Compound, Space group, Case, Method, Result, measured
Se1 Ti1, -, "film with its surfaces parallel to the (100) planes, t ≈ 10 Å, outermost Se atoms replaced with S", DFT (PBEsol), calculated band-gap energy 0.0 eV, -
L12 Ni3Fe, Pm-3m, "(111) surface, 8.1 Å film", DFT (PBEsol), surface energy γ 2.4 J/m^2, -
(111) face-centered cubic Zr surface, -, film 7.7 angstroms in thickness, DFT (PBEsol), surface energy γ 1.7 J/m^2, "Zr (α (hcp), P63/mmc): mean surface energy 1.9 J/m²"
C1 Ge5 Si6, P3m1, "Sb_Ge defect (site 1 of 5), sublattice concentration 1/15", DFT (PBE), density of states within about 0.4 eV of the Fermi energy 0.110 states/eV per atom, -